First-principles data

## Mg2Hg2SSe3 (P3m1)
r2SCAN+D3(BJ) results
remark: without LO-TO splitting
highest Γ-point phonon frequency: 357 cm⁻¹